Computed values

β-Ga2O3(100) slab in vacuum (6 cation layers, bulk space group C2/m), Miller indices w.r.t. a = 12.2, b = 3.0, c = 5.8 Å, 2 by 1 supercell, clean, 1 V_O and 2 Mg_Ga per 35 Å², dopants in the outermost cation plane by r2SCAN+rVV10 (remark: not checked against measurements; the k-mesh can miss a band edge) -> vacuum level on the side nearer the dopants minus the valence band edge energy 6.79 eV, IP (far surface) 7.03 eV, electron affinity (E_vac − E_C), near-dopant face 4.12 eV, electron affinity E_ea of the film face away from the dopants 4.36 eV, computed band gap E_g (counting any surface states) 2.7 eV
unsupported (001) nanosheet comprising 6 cationic layers of m-Hf0.5Zr0.5O2 (P21/c), Hf and Zr alternating by plane, 2×1 in-plane cell, bare surfaces, substitutional La on Hf (2) and O vacancies (1) per 53 Å² cell, dopants in the outermost cation layer at the face with the lower undoped vacuum level by r2SCAN+rVV10 (remark: not checked against measurements; includes a lasting rearrangement of the host; the k-mesh can miss a band edge) -> ionisation potential at the surface with the higher vacuum level before doping 8.11 eV, ionization energy of the face with the lower pre-doping vacuum level 5.98 eV, χ at the face whose vacuum level was higher before doping 3.77 eV, χ, face with the lower vacuum level pre-doping 1.64 eV, computed band gap E_g (counting any surface states) 4.3 eV
a free-standing (01-11) film of 6 cation layers cut from hexagonal (P-3m1) La2O3, indexed on a 3.9 × 3.9 × 6.1 Å cell, at +2% biaxial strain, bare by one-shot HSE06 on r2SCAN+rVV10 orbitals and geometries (remark: this method missed its lab check; the k-mesh can miss a band edge) -> IE from the bulk valence band edge (two-face mean) 5.79 eV
unsupported (001) nanosheet comprising 6 cationic layers of m-ZrO2 (P21/c), bare 2×1 supercell of 54 Å² with 1 Si substituting for Zr, dopants at mid-film by r2SCAN+rVV10 (remark: not checked against measurements; the doped film is only metastable; the k-mesh can miss a band edge) -> ionization energy averaged over both surfaces 8.14 eV, electron affinity χ (two-surface average) 3.87 eV, computed band gap E_g (counting any surface states) 4.3 eV
freestanding (101)-oriented tetragonal ZrO2 (P42/nmc) thin film with a thickness of 6 cation layers, orientation referred to a 3.6 Å × 3.6 Å × 5.2 Å cell, uncovered faces, each 45 Å² cell containing 2 In in place of central-layer Zr plus 1 O vacancy by one-shot HSE06 on r2SCAN+rVV10 orbitals and geometries (remark: not checked against measurements; the doped film is only metastable; the k-mesh can miss a band edge) -> surface ionization potential on the side where the vacuum level lies higher 7.90 eV, lower of the two faces' vacuum levels minus the valence band edge energy 7.58 eV, EA (higher-vacuum-level surface) 2.78 eV, E_vac − E_CBM on the side where the vacuum level is lower 2.46 eV, computed band gap E_g (counting any surface states) 5.1 eV
unsupported ultrathin film of rutile-phase TiO2 (P42/mnm) consisting of 6 cation planes parallel to (110), 2×1 cell, bare, doped with 1 N for O and 1 F for O per 38 Å² cell, dopants in the outermost cation layer by r2SCAN+rVV10 (remark: not checked against measurements; the k-mesh can miss a band edge) -> vacuum level on the side nearer the dopants minus the valence band edge energy 7.03 eV, IP (far surface) 7.33 eV, electron affinity (E_vac − E_C), near-dopant face 5.00 eV, electron affinity E_ea of the film face away from the dopants 5.30 eV, computed band gap E_g (counting any surface states) 2.0 eV
freestanding (101)-oriented tetragonal HfO2 (P42/nmc) thin film with a thickness of 6 cation layers, indexed on a 3.6 × 3.6 × 5.2 Å cell, with 2 H2O taken up on each face, doped with 1 Al for Hf and 1 interstitial H per 45 Å² cell, dopants in the second cation layer at the face with the lower vacuum level before doping by r2SCAN+rVV10 (remark: not checked against measurements; the doped film is only metastable; sensitive to the arrangement of H; the k-mesh can miss a band edge) -> ionisation potential at the surface with the higher vacuum level before doping 6.91 eV, ionization energy of the face with the lower pre-doping vacuum level 6.99 eV, χ at the face whose vacuum level was higher before doping 2.20 eV, χ, face with the lower vacuum level pre-doping 2.27 eV, computed band gap E_g (counting any surface states) 4.7 eV
a free-standing (011) film of 8 cation layers cut from monoclinic (P21/c) Hf0.5Zr0.5O2, Hf and Zr in alternate planes, with 3 HCl taken up on each face per 38 Å² cell by r2SCAN+rVV10 (remark: not checked against measurements; some molecules are loosely bound and turn easily; sensitive to the arrangement of H; the k-mesh can miss a band edge) -> surface ionization potential on the side where the vacuum level lies higher 7.97 eV, lower of the two faces' vacuum levels minus the valence band edge energy 7.19 eV, EA (higher-vacuum-level surface) 4.42 eV, E_vac − E_CBM on the side where the vacuum level is lower 3.64 eV, computed band gap E_g (counting any surface states) 3.5 eV
unsupported (001) nanosheet comprising 6 cationic layers of m-ZrO2 (P21/c), 2×1 in-plane supercell, bare slab, 2 Y replacing Zr plus 1 O vacancy in a 54 Å² cell, dopants in the topmost cation layer by one-shot HSE06 on r2SCAN+rVV10 orbitals and geometries (remark: not checked against measurements; the k-mesh can miss a band edge) -> vacuum level on the side nearer the dopants minus the valence band edge energy 7.41 eV, IP (far surface) 8.60 eV, electron affinity (E_vac − E_C), near-dopant face 2.26 eV, electron affinity E_ea of the film face away from the dopants 3.44 eV, computed band gap E_g (counting any surface states) 5.2 eV
a free-standing (100) film of 8 cation layers cut from tetragonal (P42/nmc) ZrO2, indexed on a 3.6 × 3.6 × 5.2 Å cell, with 3 × (O added as a peroxide) on each face per 37 Å² cell by r2SCAN+rVV10 (remark: not checked against measurements; it may have no barrier to the lower form; only metastable; the k-mesh can miss a band edge) -> surface ionization potential on the side where the vacuum level lies higher 7.56 eV, lower of the two faces' vacuum levels minus the valence band edge energy 7.17 eV, EA (higher-vacuum-level surface) 4.56 eV, E_vac − E_CBM on the side where the vacuum level is lower 4.16 eV, computed band gap E_g (counting any surface states) 3.0 eV
a free-standing (001) film of 10 cation layers cut from rutile (P42/mnm) SnO2, with 1 HF taken up on each face per 23 Å² cell by one-shot HSE06 on r2SCAN+rVV10 orbitals and geometries (remark: not checked against measurements; sensitive to the arrangement of H; the k-mesh can miss a band edge) -> surface ionization potential on the side where the vacuum level lies higher 9.43 eV, lower of the two faces' vacuum levels minus the valence band edge energy 9.37 eV, EA (higher-vacuum-level surface) 6.25 eV, E_vac − E_CBM on the side where the vacuum level is lower 6.19 eV, computed band gap E_g (counting any surface states) 3.2 eV
freestanding anatase-phase (I41/amd) TiO2 nanosheet with (101) faces and 6 cation layers, 1 Al_Ti and 1 H_i in a bare 2×1 cell of 39 Å², dopants in the first subsurface cation layer by r2SCAN+rVV10 (remark: not checked against measurements; the k-mesh can miss a band edge) -> vacuum level on the side nearer the dopants minus the valence band edge energy 7.57 eV, IP (far surface) 7.69 eV, electron affinity (E_vac − E_C), near-dopant face 4.91 eV, electron affinity E_ea of the film face away from the dopants 5.04 eV, computed band gap E_g (counting any surface states) 2.6 eV
a free-standing (0001) film of 6 cation layers cut from wurtzite (P63mc) ZnO, 2×2 cell, with 4 × (NH2⁻ added on the positive face and H⁺ added on the negative face) per 36 Å² cell by r2SCAN+rVV10 (remark: not checked against measurements; some molecules are loosely bound and turn easily; sensitive to the arrangement of H; the k-mesh can miss a band edge) -> ionization energy at the positive polar face 3.32 eV, E_vac − E_VBM at the negative polar surface 3.44 eV, EA of the positively polarized surface 2.43 eV, depth of the conduction band minimum below the vacuum level of the negative polar face 2.55 eV, computed band gap E_g (counting any surface states) 0.9 eV
a free-standing (001) film of 6 cation layers cut from polar orthorhombic (Pca21) ZrO2, polar axis c, 1×2 cell, with 2 × (OH⁻ added on the positive face and H⁺ added on the negative face), doped with 1 La for Zr and 1 F for O per 53 Å² cell, dopants in the middle layers by r2SCAN+rVV10 (remark: not checked against measurements; sensitive to the arrangement of H; the k-mesh can miss a band edge) -> ionization energy at the positive polar face 6.83 eV, E_vac − E_VBM at the negative polar surface 6.94 eV, EA of the positively polarized surface 2.87 eV, depth of the conduction band minimum below the vacuum level of the negative polar face 2.99 eV, computed band gap E_g (counting any surface states) 4.0 eV
slab model of the orthorhombic Pca21 HfO2 (100) surface (free-standing, 6 cation layers), polarization axis c, 1×2 in-plane supercell, no surface passivation, 2 Hf replaced by Nd plus 1 O vacancy per 51 Å², substitution in the cation layer nearest the surface by one-shot HSE06 on r2SCAN+rVV10 orbitals and geometries (remark: not checked against measurements; the doped film is only metastable; includes a lasting rearrangement of the host; the k-mesh can miss a band edge; 4f levels left out) -> vacuum level on the side nearer the dopants minus the valence band edge energy 7.45 eV, IP (far surface) 8.44 eV, electron affinity (E_vac − E_C), near-dopant face 1.92 eV, electron affinity E_ea of the film face away from the dopants 2.92 eV, computed band gap E_g (counting any surface states) 5.5 eV
a free-standing (112) film of 8 cation layers cut from tetragonal (P42/nmc) HfO2, indexed on a 3.6 × 3.6 × 5.2 Å cell, at +3% biaxial strain, bare by HSE06 on r2SCAN+rVV10 geometries (remark: this method missed its lab check; it may have no barrier to the lower form; only metastable; the k-mesh can miss a band edge) -> IE from the bulk valence band edge (two-face mean) 6.96 eV
freestanding anatase-phase (I41/amd) TiO2 nanosheet with (101) faces and 6 cation layers, 2x1 cell, bare film, In-doped at 2 Ti sites with 1 O vacancy, cell area 39 Å², dopants in the 2nd cation layer by r2SCAN+rVV10 (remark: not checked against measurements; the k-mesh can miss a band edge) -> vacuum level on the side nearer the dopants minus the valence band edge energy 7.08 eV, IP (far surface) 7.58 eV, electron affinity (E_vac − E_C), near-dopant face 4.49 eV, electron affinity E_ea of the film face away from the dopants 4.98 eV, computed band gap E_g (counting any surface states) 2.6 eV